Simulation summary

interstitial O at the asymmetric 31° grain boundary (-5 -3 4)/(-3 2 1) in θ-CuAl2, site ranked 12 of 88 from the most stable by a learned potential, 0.91 solute atoms per nm²; DFT-r2SCAN (remark: not checked against measurements); segregation energy relative to the most stable site in bulk CuAl2 (negative if bound) 0.28 eV